r2SCAN meta-GGA predicts that Ba₂Y₂S₅ in C2/m, #12 has a magnetic moment of 0.0 Bohr magnetons per atom.